When the Al_Ir-N_i pair in cubic Ir in Fm-3m, No. 225 (108-site cell, d_pair = 3.24 Å, 2 host neighbors in common, CN(N–Ir) = 4) is calculated with PBEsol on rescaled r2SCAN geometries (remark: not checked against measurements; the interaction reaches far, so further shells and periodic images may matter), the E_bind (> 0 attractive, < 0 repulsive) is 0.001 eV. When MoOCl4 adsorbed on a full inhibitor layer of ethanol (bound by EtOH + OH* → C2H5O* + H2O; 3.4 per nm²), less one molecule per cell, on amorphous SiO2 with 4.1 OH per nm² (1.45 nm² cell, gas at 10 Pa) is calculated with transition-state theory on rev-vdW-DF2//r2SCAN+rVV10 (remark: not checked against measurements; one patch of a glass that a learned potential made; the slab has a lower form; with estimated vibrations), the common logarithm of the fraction of sites occupied by the intact molecule at equilibrium at 400 °C, disregarding reactions is -7.6.